Calculated properties

crystal & space group & case & method & remark & surface energy σ [J/m²] \\
\hline
BaTcO3 & P63/mmc & (11-20) surface & r²SCAN & - & 1.25 \\
Re2N3(010) & Cmcm, #63 & - & r²SCAN & - & 0.48 \\
K7NaSn8O12(0001) & R32, #155 & - & r²SCAN & may be polar & 0.35 \\
Rb2ZrTi2O7 & P21/m & (001) surface & r²SCAN & - & 0.20 \\
Sr2PtO3(001) & Imm2, #44 & - & r2SCAN+rVV10 & - & 0.90 \\
GaAsO4(001) & Cmcm, #63 & - & r²SCAN & - & 0.80 \\
MnAl2GeN4(120) & Pmn21, #31 & - & r²SCAN & - & 2.02 \\
Cs4TiO4 & P42/nmc & (112) surface & r²SCAN & - & 0.21 \\
ZnTi3N2(10-11) & P63/mmc, #194 & - & r²SCAN & - & 1.90 \\
GaAl2N3(132) & Imm2, #44 & - & r²SCAN & - & 2.36 \\
Si6O11S2(001) & C2, #5 & - & r²SCAN & - & 1.28 \\
AcVO4(100) & P21/c, #14 & - & r²SCAN & - & 0.60 \\
Y11AgNb3ReO28(011) & P1, #1 & - & r²SCAN & - & 0.85 \\
CsScTe4(111) & P4/nbm, #125 & - & r2SCAN+rVV10 & - & 0.45 \\
YThSi2(10-2) & P21/m, #11 & - & r²SCAN & - & 1.26 \\
Li16Zn8Al16Se37S2(1-11) & P1, #1 & - & r2SCAN+rVV10 & - & 0.68 \\
Na2Ca(CO3)2(101) & P-4, #81 & - & r²SCAN & may be polar & 0.60 \\
Ti6Ru6OsAl & R-3m & (11-20) surface & r²SCAN & - & 2.86 \\
GdY17Ga6O36(11-1) & Cm, #8 & - & r²SCAN & - & 1.13 \\
Ti3Mo4(01-12) & R-3m, #166 & - & r²SCAN & - & 2.59 \\
K2Pb2O3(100) & I213, #199 & - & r²SCAN & - & 0.47 \\
Cd(NH3)F2(11-20) & R3m, #160 & - & r²SCAN & - & 0.28 \\
ThBi(001) & P4/nmm, #129 & - & optB86b-vdW & - & 0.60 \\
ScInSe2(0001) & R-3m, #166 & - & r2SCAN+rVV10 & - & 0.24 \\